Simulation summary

Calculations on an In atom (bonded to 5 O; 2.81 Å from the defect) at interstitial H (charge -1; as a hydroxyl; nearest metals Ga at 2.4 Å, In at 2.8 Å, In at 2.8 Å, Ga at 2.9 Å and Zn at 2.9 Å) in amorphous InGaZnO4 of low density (5.53 g/cm³) with LAK on r2SCAN geometries (remark: such values missed their lab check, which had only other elements; a learned potential made the glass; it may ionize in a larger cell; metals trap two of the electrons, and in HSE06 such forms are almost never as stable as charge +1; includes a lasting rearrangement of the glass) yield an indium-115 quadrupolar coupling C_Q of -130 MHz.